Simulation summary

With r2SCAN, we obtain for langasite-type BTGS a density of 5.48 g/cm³, an energy above competing phases of -23 meV/atom and a cohesive energy of 6.03 eV/atom.
With r2SCAN, we obtain for Sc₂Fe₃Ga intermetallic (space group R3̄m) a density of 5.96 g/cm³, an energy above competing phases of 22 meV/atom, a cohesive energy of 4.44 eV/atom and a states at Fermi level of 0.61 per eV per atom.
With r2SCAN+rVV10, we obtain for In₃S₄ (indium sulfide) (space group P4̄3m) a density of 4.14 g/cm³, an energy above competing phases of 157 meV/atom, a cohesive energy of 3.49 eV/atom and a states at Fermi level of 0.33 per eV per atom.
Calculations on CaCuP (space group P63/mmc) with r2SCAN yield a density of 4.08 g/cm³, an energy above competing phases of -133 meV/atom, a cohesive energy of 4.13 eV/atom and a states at Fermi level of 0.04 per eV per atom.
As measured, CdCr2S4 (Fd-3m) has a density of 4.259 g/cm³ (spinel, theoretical full density). With r2SCAN, we obtain for spinel CdCr2S4 (space group Fd-3m) a density of 4.21 g/cm³, an energy above competing phases of -38 meV/atom and a cohesive energy of 3.85 eV/atom.
With r2SCAN, we obtain for Sc₃SiC₃ (space group Cmcm) a density of 3.56 g/cm³, an energy above competing phases of 11 meV/atom, a cohesive energy of 6.27 eV/atom and a states at Fermi level of 0.25 per eV per atom.
Calculations on ordered In₀.₇₅Al₀.₂₅Bi (space group P4̄3m) with HSE06 yield a density of 6.83 g/cm³ and an energy above competing phases of 7 meV/atom.
With r2SCAN, we obtain for Na₃GaS₃ (sodium gallium sulfide) (space group P2₁/c) a density of 2.51 g/cm³, an energy above competing phases of -1 meV/atom and a cohesive energy of 3.36 eV/atom.
With r2SCAN+rVV10, we obtain for TlPdF6 (space group C2/c) a density of 6.41 g/cm³ and a cohesive energy of 3.24 eV/atom.
Calculations on PbZn2SiN4 (space group Pmn21) with r2SCAN yield a density of 7.17 g/cm³, an energy above competing phases of 216 meV/atom and a cohesive energy of 3.97 eV/atom.
Experimentally, BiFeO3 (R3c) has a density of 8.37 g/cm³. Calculations on rhombohedral BiFeO3 (space group R3c) with r2SCAN+U+rVV10 yield a density of 8.42 g/cm³ and an energy above competing phases of -6 meV/atom.
With r2SCAN+U, we obtain for RbGdW2O8 (space group C2/c) a density of 7.51 g/cm³ and an energy above competing phases of -42 meV/atom.
Calculations on Hg8Bi (space group I4/mmm) with r2SCAN+rVV10 yield a density of 13.22 g/cm³, a cohesive energy of 0.89 eV/atom and a states at Fermi level of 0.35 per eV per atom.
With r2SCAN, we obtain for Sc₄ZrO (scandium zirconium oxide) (space group R3̄m) a density of 4.01 g/cm³, an energy above competing phases of 37 meV/atom, a cohesive energy of 5.15 eV/atom and a states at Fermi level of 0.74 per eV per atom.
Measurements on KIO3 (P1) find a density of 3.89 g/cm³ (298 K). Calculations on KIO₃ (potassium iodate) (space group R3c) with r2SCAN yield a density of 4.00 g/cm³, an energy above competing phases of -93 meV/atom and a cohesive energy of 3.12 eV/atom.
Calculations on Sr₃Ni₄As₄ (strontium nickel arsenide) (space group Immm) with r2SCAN yield a density of 6.21 g/cm³, an energy above competing phases of 42 meV/atom, a cohesive energy of 4.01 eV/atom and a states at Fermi level of 0.61 per eV per atom.
Calculations on SmPtSn intermetallic (space group P6̄2m) with r2SCAN yield a density of 11.48 g/cm³, an energy above competing phases of -130 meV/atom and a states at Fermi level of 0.29 per eV per atom.
Calculations on Li₂Pd intermetallic (space group P6/mmm) with r2SCAN+rVV10 yield a density of 4.88 g/cm³, an energy above competing phases of -22 meV/atom, a cohesive energy of 2.87 eV/atom and a states at Fermi level of 0.23 per eV per atom.
Calculations on AgGaSiO₄ (space group R3c) with r2SCAN yield a density of 3.43 g/cm³, an energy above competing phases of 101 meV/atom and a cohesive energy of 5.11 eV/atom.
With r2SCAN, we obtain for Zr₃WN₆ (zirconium tungsten nitride) (space group Iba2) a density of 7.09 g/cm³ and a cohesive energy of 6.77 eV/atom.
Calculations on CaSc₃Ni₈ intermetallic (space group R3m) with r2SCAN yield a density of 6.49 g/cm³, an energy above competing phases of 20 meV/atom, a cohesive energy of 4.66 eV/atom and a states at Fermi level of 0.61 per eV per atom.
Calculations on Ca₃SbBO₃ (space group P6₃/mmc) with r2SCAN yield a density of 3.44 g/cm³, an energy above competing phases of -42 meV/atom and a cohesive energy of 5.53 eV/atom.
With r2SCAN, we obtain for Ag3Mg2SbO6 (space group R-3c) a density of 6.32 g/cm³, an energy above competing phases of -57 meV/atom and a cohesive energy of 4.25 eV/atom.
Calculations on Nb4InC2 (space group Cmcm) with r2SCAN yield a density of 8.12 g/cm³, an energy above competing phases of 149 meV/atom, a cohesive energy of 6.60 eV/atom and a states at Fermi level of 0.47 per eV per atom.
With r2SCAN+rVV10, we obtain for ordered Hg₀.₅Cd₀.₅Te (space group R3m) a density of 6.80 g/cm³, an energy above competing phases of 4 meV/atom and a cohesive energy of 2.10 eV/atom.
Calculations on MgNi₅As₂ (magnesium nickel arsenide) (space group I4/mmm) with r2SCAN yield a density of 7.80 g/cm³, an energy above competing phases of 216 meV/atom, a cohesive energy of 3.90 eV/atom and a states at Fermi level of 0.56 per eV per atom.
With r2SCAN+rVV10, we obtain for TlCrSnS₄ (thallium chromium tin sulfide) (space group Pm) a density of 4.93 g/cm³, an energy above competing phases of -7 meV/atom and a cohesive energy of 3.86 eV/atom.
In experiments on YScO3 (Pnma), the density is 4.931 g/cm³ (perovskite, from unit-cell volume). With r2SCAN+rVV10, we obtain for YScO3 (space group Pnma) a density of 4.97 g/cm³, an energy above competing phases of 3 meV/atom and a cohesive energy of 7.32 eV/atom.
With r2SCAN, we obtain for Fe₅Pt₄ intermetallic (space group I4/mmm) a density of 14.18 g/cm³, an energy above competing phases of 61 meV/atom, a cohesive energy of 5.37 eV/atom and a states at Fermi level of 0.59 per eV per atom.
Calculations on ordered Mg₀.₇₅Zn₀.₂₅O (space group Pm3̄m) with r2SCAN+rVV10 yield a density of 4.49 g/cm³, an energy above competing phases of 17 meV/atom and a cohesive energy of 4.98 eV/atom.
With HSE06, we obtain for ZnAu2SnSe4 (space group I-4) a density of 7.11 g/cm³ and an energy above competing phases of 75 meV/atom.
Calculations on Ta₅WSe₂ (tantalum tungsten selenide) (space group P4mm) (non-spin-polarized) with r2SCAN+rVV10 yield a density of 14.00 g/cm³, a cohesive energy of 7.33 eV/atom and a states at Fermi level of 0.315 per eV per atom.